Computed values

We ran LAK on LuPtSi [Pnma] (DFT-r2SCAN optimised structure, b_0 < a_0 < c_0) and found that its ballistic-limit conductance per cross-sectional area, current crossing the (001) plane is 0.324 ×10¹⁵ S/m², its ballistic-limit conductance per cross-sectional area, current crossing the (100) plane is 0.367 ×10¹⁵ S/m², its ballistic-limit conductance per cross-sectional area, current crossing the (010) plane is 0.597 ×10¹⁵ S/m², its ballistic-limit conductance per cross-sectional area, current crossing the (110) plane is 0.535 ×10¹⁵ S/m², its ballistic-limit conductance per cross-sectional area, current crossing the (101) plane is 0.347 ×10¹⁵ S/m² and its ballistic-limit conductance per cross-sectional area, current crossing the (011) plane is 0.549 ×10¹⁵ S/m².
We ran transition-state theory on r²SCAN+rVV10 on the reaction Mo(NtBu)2(NMe2)2 → Mo(NtBu)2(NMe2)* + NMe2* (Mo(NtBu)2(NMe2)2 = bis(tert-butylimido)bis(dimethylamido)molybdenum) at a full inhibitor layer of pyridine (bound by pyridine → C5H4N* + ½ H2; 4.7 per nm²) on bare W(110) surface (1.48 nm² supercell, gas pressure 10 Pa) (remark: not checked against measurements; a structure isn't fully relaxed; from a constrained structure, not a true saddle; the final products' energy is unknown; with estimated vibrations) and found that its log₁₀ of the net reaction rate per surface site (s⁻¹) at 150 °C, side reactions ignored is -83.8, its log₁₀ of the net reaction rate per surface site (s⁻¹) at 250 °C, side reactions ignored is -69.0 and its log₁₀ of the net reaction rate per surface site (s⁻¹) at 350 °C, side reactions ignored is -59.0.